DFT results

1. O2Se (space group Aea2): DFT (LDA) (remark: without LO-TO splitting) ω_max(Γ) 721 cm^-1
2. GeS3Se3Sn2 (space group R3): HSE06+D3(BJ) electron effective mass 0.32 mₑ
3. InSbS3 (space group Cmc21), -2.4% uniaxial strain along [010]: HSE06+D3(BJ) softest optical mode frequency at q = 0 (negative if unstable) 36.08 cm^-1
4. GeNiPtSi (space group Pmm2): SevenNet-0 (machine-learned potential) (remark: without LO-TO splitting) ω_max(Γ) 400 cm^-1
5. O8SnZn6 (space group Fm-3m): optPBE-vdW V/N 11.2 A^3/atom
6. B3NP2 (space group Imm2): DD-RSH-CAM calculated VBM–CBM gap 1.52 eV
7. SnTe2Zn (space group P3m1): r2SCAN+rVV10 (remark: without LO-TO splitting) ω_max(Γ) 212 cm^-1
8. SrMg2PtCd (space group I4mm): DFT (r2SCAN) ρ(300 K) 14.6 uOhm cm
9. Ni2Pt2Al (space group C2/m): TASK D(E) averaged from about 0.2 eV below to about 0.2 eV above EF 1.029 states/eV per atom
10. Ba2S4Si (space group P21/m), lattice fixed to that of Sr2SiS4: hybrid DFT (HSE06) (remark: without LO-TO splitting) ω_max(Γ) 562 cm^-1
11. CdSeTeZn (space group Cc): DFT (PBEsol) lattice parameter a 8.605 Å, lattice parameter b 8.604 Å, lattice parameter c 7.352 Å, crystallographic density Dx 5.737 g/cc, average nearest-neighbour interatomic distance 2.544 Å, conventional-cell β 125.2 deg
12. V3S2 (space group I4/mmm), at 1.5 GPa: r2SCAN+D3(BJ) softest optical mode frequency at q = 0 (negative if unstable) 91.46 cm^-1
13. SnPb2O6 (space group C2/m): hybrid DFT (HSE06) calculated VBM–CBM gap 1.66 eV
14. ZrMo3C2N2 (space group Pmmm), on the lattice of ZrNb3C2N2: TM D(E) averaged from about 0.2 eV below to about 0.2 eV above EF 0.687 states/eV per atom
15. Ba2CrNbO5S (space group I4mm): WC (remark: not the ground state) magnetization M 0.30 μB/atom
16. AgCa2Mg3 (space group R-3m): DFT (PBEsol) ρλ along the c-axis 14.45 10⁻¹⁶ Ω m², ν_VRH 0.273, speed of sound (longitudinal, polycrystalline) 4.698 km/s, transverse sound velocity vt of the polycrystalline aggregate 2.625 km/s, θD from the mean sound velocity 296.3 K
17. GaY5 (space group P4/mmm): hybrid DFT (HSE06) calculated VBM–CBM gap 0.00 eV
18. stannite-type CdCu2SiTe4, +1.5% (001) biaxial strain: DFT (LDA) softest optical mode frequency at q = 0 (negative if unstable) 40.04 cm^-1
19. AgCdCl6NaPb (space group R3): DFT (r2SCAN) low-frequency dielectric constant 11.0
20. Cd3Mg2SSe4 (space group R3m), -1.5% (0001) biaxial strain: DFT (r2SCAN) lattice strain Δd/d0 of the (0001) planes 1.261 %
21. K2MgNa2P4Zn3 (space group Fmm2), +3% uniaxial deformation along [100]: MACE-MPA-0 (machine-learned potential) softest optical mode frequency at q = 0 (negative if unstable) 81.41 cm^-1
22. Ag2Ga2La (space group I4/mmm): revTPSS E_form -0.44 eV/atom
23. Mg2Pb3S4Se (space group R3m): hybrid DFT (HSE06) V/N 30.2 A^3/atom
24. PtGaF6 (space group C2/m): DFT (r2SCAN) (remark: doubtful: it includes the strain energy of another functional's geometry) E_form -1.97 eV/atom